Computed values

Within PBEsol (partly with r2SCAN force constants) + T-matrix and Boltzmann transport, a Na(i) center in GaN (charge state +1, free-carrier scattering neglected, defect concentration 1 × 10²⁰ cm⁻³, directionally averaged) (remark: the same calculation in r2SCAN missed its lab check on dopants that give free carriers; the defect's scattering is probably a little low) is found to have a lattice thermal conductivity κ_L at 300 K with the defect modeled as a massless force-constant perturbation of 137 W m-1 K-1.

The Hf(Al)–Si(Al) complex in AlN (charge state -1, total spin 1/2, point group approx. Cs) was studied in r2SCAN on HSE06 geometries, where its total spin population on the Al atoms equals 0.19 electrons, its total spin population on the Hf atoms equals 0.36 electrons, its total spin population on the N atoms equals 0.29 electrons and its total spin population on the Si atoms equals 0.16 electrons.

a free-standing (111) slab of cubic (Fm-3m) ZrO2 with 5 cation layers (2 O replaced by NH on each surface per 45 Å² cell) was studied in PBEsol on r2SCAN+rVV10 geometries (remark: not checked against measurements; the film left that phase as it relaxed, and what it became depends on the search), where its area-normalized excess energy ΔE/2A (average of both faces, relative to the crystal and free NH3 and H2O at 0 K) equals 1.604 J/m² and its formation energy relative to bulk monoclinic P21/c and gas-phase NH3 and H2O at 0 K equals 590.8 meV per cation.

Within HSE, N on O's site with added H near the interface of amorphous Al2O3 on amorphous InGaZnO4 (2.7 Å into the amorphous Al2O3 from interface 1) (remark: one site in one model; includes a wider rearrangement of the stack; an unsure charge correction; the passivant doesn't stay bonded at the defect; its depth differs with its charge; not checked against measurements) is found to have an E_B, positive when bound, relative to interstitial H 5.2 Å deep in amorphous Al2O3, E_F = E_VBM of amorphous InGaZnO4 of -0.16 eV and an E_b(H) referenced to H interstitial 5.2 Å inside a-Al2O3, bound > 0, E_F = midgap of a-InGaZnO4 of 0.04 eV.

Within r2SCAN with half a core hole, the mean spectrum of 8 random O atoms in amorphous form of Ga2O3 (melt-quench model no. 5, without defects, 1 eV smearing, energy calibration from the experimental ZnO peak position) (remark: not checked against measurements; a learned potential made the glass) is found to have an O K-edge peak absorption cross section (single peak) of 0.98 Mb.

Within RPBE//r2SCAN+rVV10, the reaction Si2Cl6 → SiCl3* + SiCl3* (dissociative adsorption; SiCl3 = trichlorosilyl) on bare InAs film surface, (110) orientation (1.57 nm² supercell) (remark: not checked against measurements) is found to have a pre-reaction adsorption energy, negative when bound of 0.82 eV and an E(product) − E(separated reactants) of 0.18 eV.

The reaction Hf(tfac)4* → Hf vacancy + Hf(tfac)4(g) (tfac = trifluoroacetylacetonate) at a top Hf atom (originally bonded to 4 O and 3 Cl) on Cl-terminated (-111) surface of monoclinic HfO2 with 9.2 Cl atoms per nm² (1.31 nm² supercell) was studied in HSE06-D3(BJ)//r2SCAN+rVV10 (remark: not checked against measurements; crowded by its periodic images; includes the strain of a crowded layer; may include a rearrangement of the surface), where its energy cost of releasing the etch product from the surface into the gas phase equals 1.75 eV.

Within r2SCAN+rVV10 on rev-vdW-DF2 geometries, an ordered monolayer of the carboxylic acid C3H6O2 (R-COOH → RCOO* + H*, R = ethyl, H* on a surface anion) on bare rutile SnO2(110) (2.33 molecules per nm², 1 per cell) (remark: this kind of calculation missed its lab check; sensitive to the slab's thickness; such changes were mostly too negative) is found to have a coating-induced vacuum level shift without band bending of -2.24 eV.

Within transition-state theory with Eckart tunneling on CCSD(T)//ωB97X-D3(BJ), the vapor-phase oxidative addition (OA) step Rh(CH2CHCH2)(CO)2 + CH4 → RhH(CH2CHCH2)(CH3)(CO)2 (remark: the same calculation in ωB97M-V missed its lab check on rates; may be far slower at low pressure; its basis overbinds saddles with such heavy atoms, so the barrier is probably too low) is found to have a base-10 logarithm of the limiting high-pressure rate constant k_∞ in cm³ molecule⁻¹ s⁻¹ at 100 °C of -34.2, a base-10 logarithm of the limiting high-pressure rate constant k_∞ in cm³ molecule⁻¹ s⁻¹ at 200 °C of -29.7, a base-10 logarithm of the limiting high-pressure rate constant k_∞ in cm³ molecule⁻¹ s⁻¹ at 300 °C of -26.7 and a base-10 logarithm of the limiting high-pressure rate constant k_∞ in cm³ molecule⁻¹ s⁻¹ at 400 °C of -24.6.

Within RPBE, an isolated Bi adatom on clean β-Mo2N(001) (remark: the same calculation in r2SCAN+rVV10 missed its lab check on metal adatoms) is found to have an atomic adsorption energy with respect to the isolated atom (negative means binding) of -3.387 eV.

A free-standing wire, 0.48 nm across and running along [100], of cubic Al2Au (Fm-3m) (6 atoms per unit cell, composition Al4Au2, T = 300 K, transport along the wire axis) was studied in r²SCAN (remark: not checked against measurements; very sensitive to the Fermi level; another spin state competes), where its conductance in the ballistic limit equals 1.74 G₀, its Sharvin conductance per unit area equals 0.749 ×10¹⁵ S/m², its ratio of ballistic conductance per cross-sectional area to that of the bulk equals 1.02 and its bulk-normalized conductivity (CRTA, same τ as bulk) equals 0.676.

Within r2SCAN+rVV10, the reaction Cl* → Cl(g) (desorption of a radical) at a surface Ga atom on otherwise clean GaP(110) surface (next to an unterminated P atom, 1.25 nm² supercell) (remark: not checked against measurements) is found to have a desorption energy (E_des) of 2.59 eV.

A Mn(Si) center in zincblende Si0.5Ge0.5 (F-43m) (an ordered alloy, charge +1, spin 1, about Td symmetry, nucleus: Si with 4 Ge at 2.40 Å, 6.79 Å from the atom with the most spin, mean of 12 alike) was studied in PBEsol on HSE06 geometries (remark: may be spin-contaminated; the isotropic part lacks core polarization), where its Si-29 contact hyperfine constant equals -0.01 MHz and its A_dip(²⁹Si) (A∥ = A_iso + 2A_dip) equals 0.20 MHz.

Within optB86b-vdW, a bilayer of BiTeI (Te-Bi-I from the bottom) in AbC BcA stacking (stacking order: bottom → top, anions: uppercase) (remark: not checked against measurements) is found to have a VBM relative to the vacuum level above of -6.018 eV and an energy of the conduction band bottom with the top-side vacuum level set to zero of -4.791 eV.

CH2 adsorbed on Ru(0001) already carrying 11.8 O adatoms per square nanometre (supercell area of 1.02 nm²) was studied in rev-vdW-DF2 (remark: this method missed its lab check on clean surfaces), where its E_f (vs. CH4(g), H2(g)) equals 1.31 eV and its change in adsorbate binding energy from the clean surface (positive = weakened, negative = strengthened) equals 0.90 eV.

A gain peak (mostly the symmetric C-H stretch of CH3 bonded to N) in the infrared difference spectrum (after less before, reacting groups only, field normal to the surface, 20 cm-1 line width) of the step SiMe3(NMe2) → SiMe3* + NMe2* on bare β-Si3N4(0001) (1.5 nm² cell) was studied in r2SCAN+rVV10 (remark: not checked against measurements; the product may have lower forms), where its IR intensity increase ΔI per cell, as one line of the same peak height equals 46 km/mol.